{"formula": "FeV(BO3)2", "sg": "P2/c", "xc": "DFT (HSE06)", "bandgap of the HSE06 calculation used as input to G0W0 [eV]": 2.50}